Calculated properties

* WC-type NNb, dilute Se dopant: r2SCAN ΔH_sol(Se on N site) 2.47 eV, E_sol(Se_N) at the solubility limit 3.90 eV, ΔV per Se-for-N substitution 13.9 Å^3
* hexagonal Hf3InN2 (P63/mmc), dilute Se dopant: r2SCAN ΔH_sol(Se on N site) 0.63 eV, E_sol(Se_N) at the solubility limit 2.92 eV, ΔV per Se-for-N substitution 17.2 Å^3
* cubic ordered Zr0.125Ti0.875N (Fm-3m), dilute Se dopant: r2SCAN ΔH_sol(Se on N site) 1.41 eV, E_sol(Se_N) at the solubility limit 3.53 eV, ΔV per Se-for-N substitution 15.1 Å^3
* orthorhombic GaHf4N2 (Cmcm), dilute Se dopant: r2SCAN ΔH_sol(Se on N site) -0.05 eV, E_sol(Se_N) at the solubility limit 2.25 eV, ΔV per Se-for-N substitution 17.6 Å^3